(0001) surface of β-Si3N4 bearing 6.0 NH2 and 6.0 NH per square nanometer, band of the C-C stretch of CH3 bonded to C (mixed with the N-C stretch of CH3 bonded to N; one mode per cell) at the reacting site after the step N-Hf(NH2)(NEtMe)2* + NH3 → N-Hf(NH2)2(NEtMe)* + HNEtMe (earlier: Hf(NEtMe)4 binds at N-H and loses NEtMe as HNEtMe, then NH3 replaces the grafted group's NEtMe with NH2, releasing HNEtMe), 1.5 nm² cell by rev-vdW-DF2 (remark: not checked against measurements; the product may have lower forms) → out-of-plane IR intensity per cell 8.5 km/mol
Ru(0001) with no preadsorbed species, band of the rock of CH2 bonded to C and two Ru (mixed with the twist of CH2 bonded to C and two Ru; wag of CH2 bonded to C and two Ru; the 2nd highest in wavenumber of 3 such; one mode per cell) at the reacting site after the step Et* → CH2=CH2* + H* (earlier: Et is adsorbed alone), 1.0 nm² cell by PBEsol (remark: not checked against measurements; the product may have lower forms) → out-of-plane IR intensity per cell 0.0 km/mol